Calculated properties

TiNi4Pt (F-43m, #216) (under 10 GPa pressure) was studied in WC, where its density of states within about 0.2 eV of the Fermi energy equals 0.976 states/eV per atom.
ZrTe3 (P4/mmm, #123) was studied in MACE-MPA-0 (machine-learned potential), where its lowest zone-center optical phonon frequency (negative if imaginary) equals -42.01 cm-1.
Within SCAN, CsLaSTe (R3m, #160) is found to have a calculated minimum direct band gap of 2.395 eV.
PbWF6 (I4/m) was studied in LDA, where its density of states within about 0.2 eV of the Fermi energy equals 1.873 states/eV per atom.
Within r2SCAN, Cs2SnH5F (I4mm) (on the lattice of Rb2SnH5F) is found to have an absorption edge at α = 10 μm⁻¹ of 4.968 eV, a reflectance R at λ = 589 nm of 8.938 %, a real refractive index (589 nm) of 1.853, a k at 589 nm of 0.000, a real refractive index (193 nm) of 2.331 and a k at 193 nm of 0.674.
AgAuSnO2 (C2/c, #15) was studied in r2SCAN (remark: doubtful), where its orientationally averaged effective hole mass (harmonic average) equals 0.461 m₀.
quartz (SiO2) (P3_221, #154) (sheared by +4.5% between the [0001] and [11-20] axes) was studied in MVS, where its orientationally averaged effective hole mass (harmonic average) equals 2.574 m₀.
Within HSEsol, Pd2Pt2Cu (Cmcm, #63) is found to have a density of states within about 0.2 eV of the Fermi energy of 0.945 states/eV per atom.
ordered WTe1.75Se0.25 (Cm, #8) was studied in rev-vdW-DF2 (remark: doubtful), where its orientationally averaged effective hole mass (harmonic average) equals 1.441 m₀.
CrCu3 (Pm-3m, #221) (lattice parameters set to CrIr3 values) was studied in r2SCAN, where its average distance from each atom to its closest neighbor equals 2.696 angstrom and its Cu-site bond length averaged over the 12 nearest neighbours equals 2.696 angstrom.
La2NiSnO6 (P4/mmm, #123) was studied in PBEsol (remark: doubtful), where its volume equals 12 A^3/atom.
CoReAs2 (P63/mmc) was studied in r²SCAN-L, where its density of states within about 0.2 eV of the Fermi energy equals 0.677 states/eV per atom.
Within MACE-MPA-0 (machine-learned potential), Ag2CdSiSSe3 (Cm, #8) is found to have a compression modulus of 46 GPa.
1T-PtS2 was studied in HSE06+D3, where its unit-cell edge length a equals 3.534 angstrom, its mass density equals 7.770 g/cm³, its average distance from each atom to its closest neighbor equals 2.371 angstrom, its minimum distance from S to its nearest neighbors equals 2.371 angstrom and its maximum distance from S to its first-shell neighbors equals 2.371 angstrom. Experiment gives it a = 3.537 Å (CdI2 type) and a density of 7.85 g/cm³ (hexagonal, 298 K).
ordered Sn1.5Si1.5N4 (Pm, #6) was studied in r2SCAN, where its volume equals 13 A^3/atom.
Within PBEsol, ordered Hg0.5Cd0.5S0.75Te0.25 (P4mm, #99) is found to have a formation enthalpy of -0.2 eV per atom.
SrGeF6 (R-3, #148) was studied in PBEsol, where its volume equals 16 A^3/atom.
ZrTeSe (P1) (P1 order with 58% unlike pairs) was studied in PBEsol, where its mass density equals 7.059 g/cm³, its average distance from each atom to its closest neighbor equals 2.770 angstrom, its unit-cell edge length a equals 5.745 angstrom, its cell parameter along the b axis equals 7.236 angstrom and its c equals 7.483 angstrom.
Within r²SCAN+rVV10, CoBiS3 (C2/m, #12) is found to have a formation enthalpy of -0.4 eV per atom.
Within MACE-MPA-0 (machine-learned potential), Ag2ZnSnS2Te2 (Aem2) is found to have a formation enthalpy of -0.2 eV per atom.
Within r2SCAN, MnPd8 (I4/mmm, #139) (biaxial ε∥ = -1.5%, (110) plane) is found to have a lattice strain perpendicular to the (110) planes of 2.053 %.
Li2RaGeSe4 (I-42m) (-2.4% uniaxial strain along [100]) was studied in DD-r²SCANH, where its calculated electronic band gap equals 2.9 eV.
Within LAK, Ta2CoB2 (Immm) (on the lattice of Mo2CoB2) is found to have a density of states within about 0.2 eV of the Fermi energy of 0.461 states/eV per atom.
La3CuSnS7 (P6_3, #173) was studied in SevenNet-0 (machine-learned potential), where its compression modulus equals 48 GPa.